{"compound": "BaF2 (111)", "system": "reaction Ba* + F* + HCl(g) → BaCl* + HF(g) at a top Ba atom (originally bonded to 7 F), 1.48 nm² cell", "method": "ωB97M-V//r²SCAN+rVV10", "remark": "not checked against measurements", "ΔE of ligand uptake [eV]": -0.33}
{"compound": "ordered AlSb0.5As0.5", "space_group": "P-4m2, tetragonal", "system": "tin on the aluminum site, an ordered alloy", "method": "DD-RSH-CAM", "remark": "this method missed its lab check", "upper limit of the stable charge-state range [e]": 1, "lowest charge state that is stable [e]": 0.00}
{"compound": "Si–O bond cleavage in Si(OSiH3)F2-OSiH3 (a cluster model of SiO2) by H3PO4 in aqueous solution", "system": "1 further explicit water, etchant at 1 mol/L, associative path", "method": "ωB97M-V/C-PCM//B3LYP-D4", "remark": "this method missed its lab check; the change with temperature is unreliable", "log₁₀(k_TST/s⁻¹) per bond (80 °C, [etchant] = 1 M)": 2.7, "log₁₀(k_TST/s⁻¹) per bond (160 °C, [etchant] = 1 M)": 2.7}
{"compound": "reaction Mo(N(CH3)2)4(g) + 5/2 N2H4(g) → MoN(s) + 8 HCN(g) + 13 H2(g)", "method": "r²SCAN+rVV10//rev-vdW-DF2", "remark": "this method missed its lab check, putting depositions too far uphill", "reaction energy (electronic) [eV]": 13.14, "reaction free energy ΔG(T = 200 °C, pi = 1 bar for each gas) [eV]": -1.43, "reaction free energy ΔG(T = 300 °C, pi = 1 bar for each gas) [eV]": -3.78, "reaction free energy ΔG(T = 400 °C, pi = 1 bar for each gas) [eV]": -6.16}
{"compound": "monoclinic ZrO2", "space_group": "P21/c, monoclinic", "system": "tantalum on the zirconium site next to strontium on the zirconium site, charge 0, spin 1/2, about C1 symmetry, nucleus: Sr with 7 O at 2.33 to 2.47 Å, part of the defect, 2.38 Å from the atom with the most spin", "method": "hybrid DFT (HSE06)", "remark": "this charge is never the stable one; the sign means little, as η is near 1", "electric quadrupole coupling constant of strontium-87 [MHz]": 64.5, "asymmetry of the EFG tensor": 0.99}
{"compound": "cubic InP", "space_group": "F-43m, cubic", "system": "hydrogen in an interstitial position next to silicon on the indium site, charge 0, C3v symmetry, local vibrational mode: the 3rd highest of 7, 2-fold degenerate", "method": "HSE06 at r²SCAN's lattice", "harmonic mode frequency ω (64-site supercell, Brillouin zone sampled at one point) [1/cm]": 442}
{"compound": "hydrolytic Si–Br bond cleavage by aqueous acid (H3O⁺) in the Si(SiH3)3–Br cluster model of halogen-etched Si", "system": "6 further explicit waters, etchant at 1 mol/L, associative path", "method": "ωB97M-V/C-PCM//B3LYP-D4", "remark": "this method missed its lab check; probably too high, as the hydronium must stay beside the bond", "complexation free energy at 25 °C (reactant complex minus separated reactants) [kJ mol⁻¹]": 38.2, "Gibbs energy change at 25 °C on going from the separated reactants to transition state 1 (Si-O formation accompanied by 2 H transfers) [kJ mol⁻¹]": 43.3, "G(adduct intermediate) − G(separated reactants) at 25 °C [kJ mol⁻¹]": 38.1, "Gibbs free energy of TS2 (Si–Br bond cleavage with H transfer) relative to the separated reactants at 25 °C [kJ mol⁻¹]": 50.7, "Gibbs free energy of the product complex relative to the separated reactants at 25 °C [kJ mol⁻¹]": 34.3}
{"compound": "bare NiAl(110) surface", "system": "ordered monolayer of the thiol C2H6S (R-SH → RS* + ½ H2, R = ethyl), 3.46 molecules per nm², 2 per cell", "method": "BEEF-vdW on rev-vdW-DF2 geometries", "remark": "not checked against measurements", "energy of reaction per attached molecule starting from the unfunctionalised substrate and the gas (negative if downhill) [eV]": -0.90, "work function of the unfunctionalized surface [eV]": 4.91}
{"compound": "surface-fluorinated bixbyite Y2O3(111) (3.1 × 10¹⁴ bridging F/cm²) after HF uptake of 1.0 × 10¹⁴ cm⁻²", "system": "removal of one surface atom as H2O(g), 1.94 nm² cell", "method": "HSE06//r²SCAN+rVV10", "remark": "not checked against measurements; an upper bound", "lowest removal energy found among the sites, with any ligands supplied by the surface [eV]": 4.04}
{"compound": "exchange reaction SiHBr3(g) + BH3(g) → SiH2Br2(g) + BH2Br(g)", "method": "transition-state theory with Eckart tunneling on PW6B95-D3(BJ)//ωB97X-D3(BJ)", "remark": "not checked against measurements", "log10 of the high-pressure-limit rate constant (cm³ molecule⁻¹ s⁻¹) at 100 °C": -18.5, "log10 of the high-pressure-limit rate constant (cm³ molecule⁻¹ s⁻¹) at 200 °C": -17.4, "log10 of the high-pressure-limit rate constant (cm³ molecule⁻¹ s⁻¹) at 300 °C": -16.7, "log10 of the high-pressure-limit rate constant (cm³ molecule⁻¹ s⁻¹) at 400 °C": -16.1}
{"compound": "the reaction CH3C(CH2)OH* → CH3C(CH)OH* + H* on Ir(100)", "method": "RPBE//rev-vdW-DF2", "remark": "not checked against measurements", "ΔE of reaction with adsorbates at infinite separation [eV]": -0.23}
{"compound": "a-SnO2", "system": "one Ne atom, at one cell's bottleneck, in a ring of 5 Sn and 5 O atoms, centred 1.64 Å from the nearest atom of the undisturbed glass, closest contact Ne to O 2.19 Å", "method": "r²SCAN+rVV10", "remark": "a learned potential made the glass", "hop length [Å]": 5.0, "max. net displacement of a matrix atom in the diffusion jump [Å]": 0.3, "hopping barrier for that one jump from its shallower minimum, using coarser settings [eV]": 0.82, "barrier height of that single hop above the lower of its two minima, at coarser numerical settings [eV]": 2.12}
{"compound": "reaction MoCp(CO)2(NO)* → Mo(cyclo[CCHCHCHCH])(CO)2(NO)* + H* on Mo(321) precovered with 1.8 (Cp) per nm²", "system": "1.67 nm² cell", "method": "rev-vdW-DF2", "remark": "this method missed its lab check on clean surfaces' barriers; an adsorbed state may be short-lived", "reaction barrier measured from the adsorbed reactant [eV]": 0.91}
{"compound": "ordered In0.25Al0.75P", "space_group": "P-43m, cubic", "system": "manganese on the aluminum site, an ordered alloy", "method": "DD-RSH-CAM", "remark": "this method missed its lab check on levels", "full width at half maximum of the emission band at room temperature for electron capture at charge 0 [eV]": 0.22}
{"compound": "reaction CH3C(CH3)O* + O* → CH3C(CH2)O* + OH* on the W(110) surface", "method": "RPBE//rev-vdW-DF2", "remark": "not checked against measurements", "ΔE of reaction with adsorbates at infinite separation [eV]": 0.64}
{"compound": "h-BN", "system": "carbon on the boron site, net spin 1 μB at charge 0 and 0 μB at charge -1", "method": "HISS", "remark": "such values missed their lab check", "vertical optical transition energy for electron ionization at q = -1 [eV]": 1.26, "Eem^vert (h⁺ capture, initial q = -1) [eV]": 5.00}
{"compound": "wurtzite ZnO with Mn on 16.7% of the cation sites", "system": "stress-free, one quasi-random Zn40Mn8O48 cell", "method": "r²SCAN+rVV10", "crystal density [g/cm3]": 5.540}
{"compound": "reconstructed amorphous Al2O3 with F", "system": "recoil ejection of F from the surface, kick along the outward normal to the F atom, which has 1 F-Al bond to the surface and is outermost, 1.11 nm² cell at 0 K, one trajectory after a recoil of 8.471 eV", "method": "r²SCAN molecular dynamics", "remark": "a learned potential made the glass", "perpendicular kinetic energy E⊥ of F at 6 fs [eV]": 6.91, "perpendicular kinetic energy E⊥ of F at 12.91 fs [eV]": 4.84, "perpendicular kinetic energy E⊥ of F at 19.71 fs [eV]": 3.43, "perpendicular kinetic energy E⊥ of F at 29.48 fs [eV]": 2.24, "perpendicular kinetic energy E⊥ of F at 41.2 fs [eV]": 1.54, "perpendicular kinetic energy E⊥ of F at 54.76 fs [eV]": 1.16}
{"compound": "hydrogen interstitial (H_i) in amorphous Ga2O3", "system": "mean over samples", "method": "HSE06 + transition-state theory with r²SCAN prefactors", "remark": "a learned potential made the glass; the activation energy is too high, to judge by measurements", "log10 of the defect diffusion coefficient in cm²/s at 100 °C, with the Fermi level at the CBM and trapping at charge -1": -20.3, "log10 of the defect diffusion coefficient in cm²/s at 200 °C, with the Fermi level at the CBM and trapping at charge -1": -16.2, "log10 of the defect diffusion coefficient in cm²/s at 300 °C, with the Fermi level at the CBM and trapping at charge -1": -13.6, "log10 of the defect diffusion coefficient in cm²/s at 400 °C, with the Fermi level at the CBM and trapping at charge -1": -11.8}
{"compound": "wurtzite AlN", "system": "yttrium on the aluminum site next to germanium on the aluminum site, charge 0, spin 1/2, about C1 symmetry, nucleus: Al with 4 N at 1.87 to 1.90 Å, 3.17 Å from the atom with the most spin", "method": "DD-PBE0 on HSE06 geometries", "remark": "this charge is never the stable one; the isotropic part lacks core polarization", "isotropic ²⁷Al HFCC [MHz]": 20.7, "b(²⁷Al) = (A∥ − A_iso)/2 [MHz]": 1.66}
{"compound": "sulfur vacancy with an added nitrogen atom near the interface of amorphous HfO2 deposited on monolayer WS2", "system": "1.5 Å into the monolayer WS2 from interface 1", "method": "HISS", "remark": "one site in one model; not checked against measurements", "passivation energy relative to molecular N2, EF at mid-gap of single-layer WS2, negative when exothermic [eV]": -1.58, "passivation reaction energy (negative if exothermic) from NH3, releasing 3/2 H2 (Fermi level at mid-gap of monolayer WS2) [eV]": -0.36}
{"compound": "bare CoSi2(111), ending in a Si-Co-Si trilayer", "system": "ordered monolayer of the thiol C4H10S (R-SH → RS* + ½ H2, R = butyl), 4.1 molecules per nm², 2 per cell", "method": "rev-vdW-DF2", "remark": "this kind of calculation missed its lab check; such tilts were far too large", "average angle between the molecular tails and the surface normal [deg]": 30.5}
{"compound": "zinc-blende GaAs", "space_group": "F-43m", "system": "Pt on Ga's site, charge -2, spin 1/2, about Cs symmetry, nucleus: Ga with 4 As at 2.43 to 2.47 Å, 3.84 Å from the atom with the most spin, mean of 2 alike", "method": "hybrid DFT (HSE06)", "remark": "the isotropic part lacks core polarization", "⁶⁹Ga A-tensor eigenvalue of least magnitude [MHz]": 119, "intermediate-magnitude principal value of the ⁶⁹Ga hyperfine tensor [MHz]": 122, "principal value of A(⁶⁹Ga) with the greatest magnitude [MHz]": 137}
{"compound": "Si(111):H (1 H per top Si)", "system": "etch step (*Si)SiI3 + HI(g) → *SiH + SiI4(g) (HI breaking the last Si-Si back bond; once the site has reacted with 2 HI), 1.15 nm² cell", "method": "HSE06-D3(BJ)//r²SCAN+rVV10", "remark": "not checked against measurements", "energy of adsorption before reaction (negative = favourable) [eV]": -0.36, "energy of the separated products relative to the separated reactants for the best site found [eV]": -0.89}
{"compound": "one additional Br atom incorporated in an amorphous TiSi matrix", "system": "in one cell, at the most stable site, with nearby atoms Ti 2.53, Ti 2.56, Ti 2.56, Ti 2.62, Ti 2.70, Ti 2.71, Ti 3.23 Å away, without zero-point energy", "method": "PBEsol on rescaled r²SCAN geometries", "remark": "not checked against measurements; a site's energy may be too low, if the glass itself settled; a most stable site has a host atom moved to another place, and a lower one may have been missed; a learned potential made the glass", "lowest site solution energy per atom referenced to gaseous Br2 [eV]": -0.11}
{"compound": "O interstitial in low-density amorphous InGaZnO4 (5.24 g/cm³)", "method": "DFT (r2SCAN)", "remark": "a learned potential made the glass; not checked against measurements; it may sooner change its charge at some sites; a lower hop is often missed; the sites that gave a value needn't be typical", "standard deviation over sites of the lowest single-hop barrier (charge -2, the spare oxide ion moves on) [eV]": 0.39}
{"compound": "gaseous Mo(OOH)F4", "method": "ωB97M-V//ωB97X-D3(BJ)", "lowest-energy spin multiplicity": 2}
{"compound": "a-GaZnO (Ga:Zn = 1:1)", "system": "O atom (bonded to 1 Ga and 2 Zn; 3.42 Å from the defect) at an O vacancy (charge +2; the missing O was bonded to 1 Ga and 3 Zn; nearest metals Ga at 2.2 Å, Zn at 2.7 Å, Zn at 2.8 Å, Zn at 2.8 Å and Zn at 3.1 Å)", "method": "DFT (r2SCAN)", "remark": "not checked against measurements; a learned potential made the glass; includes a lasting rearrangement of the glass; without the cell's charged background, about 0.2 eV higher per unit of positive charge; with the core hole its sign may differ", "initial-state oxygen 1s core-electron binding energy minus its mean value in the film without defects [eV]": -0.32, "initial-state O 1s core-level binding energy shift relative to the same atom in the defect-free structure [eV]": 0.30}
{"compound": "amorphous In-Ga-Zn oxide (In:Ga:Zn = 3:1:1)", "system": "O atom (bonded to 2 In and 1 Ga; 2.63 Å from the defect) at an O vacancy holding two H (charge 0; as two H on metals; the missing O was bonded to 3 In and 1 Zn; nearest metals In at 2.1 Å, In at 2.1 Å, Zn at 2.3 Å, In at 2.5 Å and Zn at 2.9 Å)", "method": "DFT (r2SCAN)", "remark": "such values missed their lab check; a learned potential made the glass; the sign means little, as η is near 1", "¹⁷O C_Q [MHz]": 4.43, "asymmetry ηQ of the quadrupole coupling tensor": 0.90}
{"compound": "(0001)-oriented wurtzite-type AlN between Ru(0001) electrodes at zero bias", "system": "8 cation planes thick, hcp Ru strained to fit the film, abrupt single-domain model, with 1/3 N added for each outermost cation at its top interface, polarized away from the top interface, at the interface that the polarization points toward", "method": "r²SCAN+rVV10", "remark": "not checked against measurements", "interplanar distance from the film's interfacial cation layer to the nearest electrode plane [Å]": 2.49, "buckling of the interfacial electrode plane [Å]": 0.05, "σ_Bader (electrode half next to the interface) [e/nm²]": -5.52, "average atoms-in-molecules (AIM) charge q(N) of the film's outermost nitrogen [e]": -2.38, "maximum N–cation rumpling at the film's termination (positive for N outward) [Å]": -0.61}
{"compound": "TiSi2", "space_group": "Cmcm, orthorhombic", "system": "diffusion of interstitial bromine, at rest Br takes a site of Si and pushes that atom out", "method": "r²SCAN+rVV10 on rescaled r²SCAN geometries", "remark": "not checked against measurements; the lowest interstitial has a host atom off its site, which may take a high barrier to reach; the small cell strains the saddle, raising its energy; the barrier for three-dimensional diffusion is at rougher settings; one hop wasn't confirmed by a DFT saddle, so a barrier may be higher; a lower path may have been missed; reaching this path from the most stable site may cost more", "3D migration energy barrier Em without zero-point correction [eV]": 2.12, "migration energy Em for three-dimensional diffusion including r2SCAN ZPE [eV]": 2.12}
{"compound": "MgO", "space_group": "Fm-3m, cubic", "system": "nitrogen on the oxygen site next to nitrogen on the oxygen site, charge +3, C2v symmetry, atom: the other of the defect's two N, with 1 N and 4 Mg as neighbours", "method": "DFT (r2SCAN)", "largest wavenumber from the one-atom partial Hessian (rest of the lattice frozen) [1/cm]": 1290, "Einstein wavenumber along the intermediate principal axis (all other atoms fixed) [1/cm]": 617, "lowest vibrational wavenumber from the single-atom partial Hessian (all other atoms frozen) [1/cm]": 345}